{"formula": "BeIr2YB2", "sg": "Cmmm", "xc": "r2SCAN", "density ρ [g/cm³]": 11.63, "cohesive energy [eV/atom]": 6.32, "D(E_F) [per eV per atom]": 0.37}
{"formula": "AuRb2Br4", "sg": "P2/m", "xc": "r²SCAN+rVV10", "density ρ [g/cm³]": 4.63, "energy above the lowest-energy combination of other phases [meV per atom]": 40, "cohesive energy [eV/atom]": 2.84}
{"formula": "MgNiRhIn", "sg": "F-43m", "xc": "r2SCAN", "density ρ [g/cm³]": 8.30, "cohesive energy [eV/atom]": 3.94, "D(E_F) [per eV per atom]": 0.44}
{"formula": "Ba2PdUO6", "sg": "Fm-3m", "xc": "r²SCAN+U", "density ρ [g/cm³]": 7.66, "energy above the lowest-energy combination of other phases [meV per atom]": 78}
{"formula": "Ra2YTaO6", "sg": "Fm-3m", "xc": "r2SCAN", "density ρ [g/cm³]": 8.73, "cohesive energy [eV/atom]": 6.62}
{"formula": "Lu2Pr4O9", "sg": "C2/m", "xc": "r2SCAN", "density ρ [g/cm³]": 7.68}
{"formula": "MoCr2C2", "sg": "Cmcm", "xc": "r2SCAN", "density ρ [g/cm³]": 7.21, "energy above the lowest-energy combination of other phases [meV per atom]": 140, "cohesive energy [eV/atom]": 5.49, "D(E_F) [per eV per atom]": 0.57}
{"formula": "PuNa2F6", "sg": "P321", "xc": "r2SCAN", "density ρ [g/cm³]": 6.02, "energy above the lowest-energy combination of other phases [meV per atom]": 21, "cohesive energy [eV/atom]": 4.72}